At the r2SCAN level, ZrMn2 (P63/mmc, No. 194) shows a maximum atomic magnetic moment μ_max of 3.40 μ_B, a μ_0M_s of 0.00 T, an unsigned degree of spin polarisation at EF of 0.00 % and an energy by which FM order is favored over the best competing order of -150 meV per magnetic atom.
At the r²SCAN+U level, YMo16O44 (P1) shows a maximum atomic magnetic moment μ_max of 1.34 μ_B and a μ_0M_s of 0.01 T.
At the r2SCAN level, Ca5Si3F (I4/mcm, No. 140) shows a maximum atomic magnetic moment μ_max of 0.09 μ_B, a μ_0M_s of 0.05 T, an unsigned degree of spin polarisation at EF of 52 % and an energy by which FM order is favored over the best competing order of 11 meV per magnetic atom.
According to r2SCAN, PtIrO4 (Cmmm, No. 65) (remark: the magnetic order is undecided) has a maximum atomic magnetic moment μ_max of 0.38 μ_B, a μ_0M_s of 0.00 T, an unsigned degree of spin polarisation at EF of 0.00 % and an energy by which FM order is favored over the best competing order of -3 meV per magnetic atom.
At the r2SCAN level, Ni2HfSi (P63/mmc, No. 194) (remark: the magnetic order is undecided) shows a maximum atomic magnetic moment μ_max of 0.08 μ_B, a μ_0M_s of 0.04 T and an energy by which FM order is favored over the best competing order of 0.0 meV per magnetic atom.
According to r²SCAN+U, beta-FeMoO4 (C2/m, No. 12) has a maximum atomic magnetic moment μ_max of 3.46 μ_B, a μ_0M_s of 0.00 T and an energy by which FM order is favored over the best competing order of -1 meV per magnetic atom.
At the r2SCAN level, TbSc2 (R-3m, No. 166) (remark: 4f moments left out) shows a maximum atomic magnetic moment μ_max of 0.34 μ_B, a μ_0M_s of 0.00 T, an unsigned degree of spin polarisation at EF of 0.00 % and an energy by which FM order is favored over the best competing order of -28 meV per magnetic atom.
At the r2SCAN level, VS (P63/mmc, No. 194) shows a maximum atomic magnetic moment μ_max of 2.22 μ_B, a μ_0M_s of 0.00 T and an energy by which FM order is favored over the best competing order of -354 meV per magnetic atom.
According to r2SCAN, CeCrN2 (P21/c, No. 14) has a maximum atomic magnetic moment μ_max of 2.19 μ_B, a μ_0M_s of 0.00 T and an energy by which FM order is favored over the best competing order of -245 meV per magnetic atom.
According to r2SCAN, Mn2AlN (P63/mmc, No. 194) has a maximum atomic magnetic moment μ_max of 2.78 μ_B, a μ_0M_s of 0.00 T, an unsigned degree of spin polarisation at EF of 0.00 % and an energy by which FM order is favored over the best competing order of -176 meV per magnetic atom.
According to r2SCAN, ErCr4Al8 (I4/mmm, No. 139) (remark: 4f moments left out) has a maximum atomic magnetic moment μ_max of 2.87 μ_B, a μ_0M_s of 0.00 T, an unsigned degree of spin polarisation at EF of 0.00 % and an energy by which FM order is favored over the best competing order of -405 meV per magnetic atom.
According to r2SCAN, MnCo (P4/mmm, No. 123) (remark: the magnetic order is undecided) has a maximum atomic magnetic moment μ_max of 3.66 μ_B, a μ_0M_s of 0.46 T and an unsigned degree of spin polarisation at EF of 87 %.
At the r2SCAN level, epsilon-Fe5Al8 shows a maximum atomic magnetic moment μ_max of 2.39 μ_B, a μ_0M_s of 0.00 T, an unsigned degree of spin polarisation at EF of 0.00 % and an energy by which FM order is favored over the best competing order of -31 meV per magnetic atom.
At the r²SCAN+U level, Li3MnSbO6 (C2, No. 5) shows a maximum atomic magnetic moment μ_max of 2.62 μ_B, a μ_0M_s of 0.00 T and an energy by which FM order is favored over the best competing order of -1 meV per magnetic atom.
According to r2SCAN, Ni3Cu (I4/mmm, No. 139) has a maximum atomic magnetic moment μ_max of 0.75 μ_B, a μ_0M_s of 0.52 T, an unsigned degree of spin polarisation at EF of 63 % and an energy by which FM order is favored over the best competing order of 55.3 meV per magnetic atom.
According to r²SCAN+U, Ba4FeNbO8 (P21/c, No. 14) (remark: the magnetic order is undecided) has a maximum atomic magnetic moment μ_max of 3.69 μ_B, a μ_0M_s of 0.12 T and an energy by which FM order is favored over the best competing order of 0.0 meV per magnetic atom.